DFT results

| formula | space group | system | measured | method | EA [eV] |
|---|---|---|---|---|---|
| C4H8Cl2NpO3(110) slab | C2/c | top layer H (out of HC), then H, C, a half-occupied layer of H, a half-occupied layer of C, a half-occupied layer of H, C, O, C (out of HC) and O, from the bulk band edges | - | r2SCAN+rVV10 | 4.7 |
| Mg5CoO6(131) slab | C2/m | top layer Mg5CoO6, then Mg5CoO6, from the bulk band edges | - | r2SCAN+U | 1.3 |
| C2H12N6O6S2Zn(100) slab | Fdd2 | top layer H, then N (out of NO), 2 H (out of H3N), CNS (out of CNSO), O (out of CNSO), O, H, HN (out of H3N), O (out of NO), H, ZnH2 and NO, from the bulk band edges | - | HSE06 hybrid DFT | 0.4 |
| Sn2S3 | P21/m | (001) surface, ending in Sn over S, from the bulk band edges | Sn2S3 (Pnma): electron affinity = 3.56 eV (single crystal, 300 K, XPS and IPES) | HSE06 hybrid DFT | 4.2 |
| Al7BN8 | Cm | (021) surface, ending in Al3BN4 over Al4N3, from the bulk band edges | - | HSE06 hybrid DFT | 2.3 |
| CaFe4O6(001) slab | Cmcm | top layer CaO, then O, from the bulk band edges | - | HSE06 hybrid DFT | 1.6 |
| tantalum borate(101) slab | I41/amd | top layer BO, then O, from the bulk band edges | - | r2SCAN meta-GGA | 3.3 |
| PbZr3O7(100) slab | P21/m | top layer O, then ZrO, from the bulk band edges | - | HSE06 hybrid DFT | 2.1 |
| V4Co5Sb5(110) slab | I-4 | top layer a half-occupied layer of Sb, then Co, from the bulk band edges | - | HSE06 hybrid DFT | 3.6 |
| Zn3BeS4 | I-42m | (110) surface, ending in ZnBeS2 over S, from the bulk band edges | - | r2SCAN meta-GGA | 3.1 |
| Mg7NiO8 | P4/mmm | (001) surface, ending in MgNiO2 over Mg2O2, from the bulk band edges | - | r2SCAN+U | 1.3 |
| Cs2(UO2)2(SO4)3(001) slab | P-421m | top layer a half-occupied layer of Cs, then Cs, from the bulk band edges | - | HSE06 hybrid DFT | 2.8 |
| strontium hypophosphite(001) slab | C2/c | top layer HO, then O, from the bulk band edges | - | HSE06 hybrid DFT | 1.0 |
| AgV3O8(001) slab | P21/m | top layer Ag, then O, from the bulk band edges | - | HSE06 hybrid DFT | 5.1 |
| Sr2TaMoO6(001) slab | I4/m | top layer TaMoO4, then Sr2O2, from the bulk band edges | - | HSE06 hybrid DFT | 1.7 |
| MnGa2S4 | I-4 | (100) surface, ending in half a plane of S over half a plane of S and MnGa2, from the bulk band edges | - | r2SCAN meta-GGA | 4.5 |
| KLaFe(CN)6 | P-31c | (10-11) surface, ending in half a plane of FeN2 over K, from the bulk band edges | - | r2SCAN meta-GGA | 2.0 |
| BiRu2O6(0001) slab | P-31m | top layer 3 O, then 2 Ru, from the bulk band edges | - | r2SCAN meta-GGA | 7.7 |
| orthorhombic yttrium fluoride(001) slab | Pnma | top layer 2 F, then F, from the bulk band edges | - | r2SCAN meta-GGA | 0.3 |
| Ca3InN3(001) slab | Cmcm | top layer Ca3InN3, then Ca3InN3, from the bulk band edges | - | r2SCAN meta-GGA | 3.1 |
| As2SeS2 | P21/c | (101) surface, ending in half a plane of As2S2 over AsSeS, from the bulk band edges | - | HSE06 hybrid DFT | 4.1 |
| Ge2Se3S(20-1) slab | Cm | top layer Se, then S, from the bulk band edges | - | HSE06 hybrid DFT | 4.4 |
| SnC2O4 | C2/c | (11-1) surface, ending in SnO over O, from the bulk band edges | - | HSE06 hybrid DFT | 2.8 |
| La3AgSiS7(10-11) slab | P63 | top layer S (out of LaS), then a half-occupied layer of S, La and SiS, from the bulk band edges | - | HSE06 hybrid DFT | 4.1 |